DFT results

Compound  Space group  Theory  Result
Co2NiB  Pnma  DFT (r2SCAN)  magnetization M 0.82 μB per atom
ScBeB (10-12) surface  P63/mmc, no. 194  DFT (r2SCAN)  WF 3.76 eV
Zn2Cr4SeS7  R3m, no. 160  DFT (r2SCAN)  calculated smallest valence-to-conduction band separation at the same k-point 1.00 eV
BaSrScSbO6  I-4, no. 82  hybrid DFT (HSE06)  formation energy per atom -2.76 eV per atom